DFT results

RbBa4Zr4N8F (space group P4/nmm) by DFT-HSE06 → theoretical Eg (direct) 2.08 eV